Compound; System; Functional; Average nearest-neighbor distance [Å]; min. W–1NN distance [Å]; Longest center-to-vertex distance in the W coordination polyhedron [Å]
2H-WSe2; +2.25% shear strain between [1-100] and [11-20]; HSE06+D3; 2.506; 2.506; 2.523